{"compound": "Sc(MeCp)3 adsorbed on α-cristobalite SiO2(101) with 4.9 single silanols per nm²", "system": "molecular adsorption, coverage 0.61 nm⁻²", "method": "ωB97M-V//r2SCAN+rVV10", "remark": "the same calculation in r2SCAN+rVV10 missed its lab check; partly dissociated, with a bond stretched by over 18%", "adsorption energy (negative if bound) [eV]": -1.18}